First-principles data

At the WC level, Mo2Ge (space group P4/nmm) (lattice parameters set to Ti2Ge values) shows a calculated energy band gap of 0.00 eV.
At the hybrid DFT (HSE06) level, ZrHf2N (space group Immm) shows a N(E) within ~0.2 eV of EF of 0.363 states/eV per atom and an avg. Fermi velocity vF of 4.411 10⁵ m/s.
According to DFT (PBEsol), InPdCuY (space group F-43m) has an elastic stiffness constant C44 of 31.37 GPa, an isotropically averaged Drude plasma energy of 5.226 eV, a ρ0λ averaged over transport directions of 10.91 10⁻¹⁶ Ω m², an isotropic Poisson ratio (VRH) of 0.377, a longitudinal sound velocity vl (polycrystalline) of 4.135 km/s and a polycrystalline transverse sound velocity of 1.841 km/s.
At the TPSS level, B20 CoSi (space group P213) (-1.5% uniaxial strain along [111]) shows a calculated energy band gap of 0.00 eV.
According to DFT (r2SCAN), rutile VO2 (space group P42/mnm) has a calculated energy band gap of 0.00 eV. Experiment gives VO2 (P21/c) a band gap of 0.6 eV.
According to DFT (LDA), ordered PbZnSe1.5Te0.5 (space group R3m) has a ΔEf of -0.36 eV/atom.
At the GW (G0W0 from PBE) level, B3N2P (space group I-4m2) shows a calculated smallest direct gap of 2.587 eV.
According to HISS, V4WC5 (space group P-6m2) (lattice parameters set to WMo4C5 values) has a net spin moment of 0.41 μ_B/atom.
According to r²SCAN+SOC, TaNb2Mo2Rh (space group I4mm) (at 16 GPa) has a N(E) within ~0.4 eV of EF of 0.608 states/eV per atom.
According to r²SCANh, Al2ZnGeN4 (space group Pm) (lattice parameters set to ZnAl2SnN4 values) has a calculated energy band gap of 2.31 eV.
At the SevenNet-l3i5+D3(BJ) (machine-learned potential) level, ZnLiAsO4 (space group I-4) shows an average volume per atom of 13.1 Å³/atom.
According to WC, In7P2As2Sb3 (space group R3m) (uniaxial strain ∥ [0001]: +2.4%) has a calculated energy band gap of 0.00 eV.
At the HSEsol level, ordered Rb1.5K0.5Te (space group P-4m2) shows a calculated smallest direct gap of 2.627 eV.
At the r²SCAN-L level, InAl3P2As2 (space group R3m) (+1% biaxial strain in the (0001) plane) shows an average volume per atom of 23.2 Å³/atom.
According to DFT (LDA), ordered GaP0.25As0.5Sb0.25 (space group I-42m) (remark: doubtful: it includes the strain energy of another functional's geometry) has a ΔEf of -0.27 eV/atom.
According to DFT (PBEsol), PtAu4 (space group I4/m) (+1.5% biaxial strain in the (100) plane) has a lowest zone-centre optic mode frequency (negative when imaginary) of 82.11 1/cm.
According to DFT (r2SCAN), Rh2GaB2 (space group I4/mmm) has a N(E) within ~0.2 eV of EF of 0.306 states/eV per atom, an isotropically averaged Drude plasma energy of 4.334 eV, an intraband plasma frequency ωp (E ∥ ab) of 4.959 eV, a bare c-axis plasma frequency ωp,c of 2.677 eV, a ρ0λ averaged over transport directions of 13.36 10⁻¹⁶ Ω m² and a bulk resistivity × MFP, basal plane of 10.08 10⁻¹⁶ Ω m².
According to DFT (r2SCAN), Al2BaS4 (space group I422) has a calculated energy band gap of 4.21 eV. In the lab, Al2BaS4 (cubic, Pa-3) shows a band gap of 4.1 eV.
According to DFT (r2SCAN), GeSi7 (space group Cm) (-2.4% biaxial strain in the (001) plane, other dimensions held) has a strain energy of 17.93 meV per atom and a mean in-plane normal stress in the tension-positive convention of -6.150 GPa.
At the hybrid DFT (HSE06) level, Ta5Pt (space group Cmmm) (on the lattice of V5Pt) shows a calculated energy band gap of 0.00 eV.
According to DFT (LDA), ordered Cs0.5Rb1.5Te0.5Se0.5 (space group I212121) has an average volume per atom of 44.8 Å³/atom.
According to SCAN, Al3Pd2Ba (space group P6/mmm) (remark: doubtful: it includes the strain energy of another functional's geometry) has a ΔEf of -0.69 eV/atom.
At the hybrid DFT (HSE06) level, Co4Al3Si4 (space group I-43m) (lattice parameters set to Mg3Co4Si4 values) shows a calculated energy band gap of 0.00 eV.
At the PET-OMat-S (machine-learned potential) level, Au2LaSi2 (space group I4/mmm) shows a ΔEf of -0.59 eV/atom.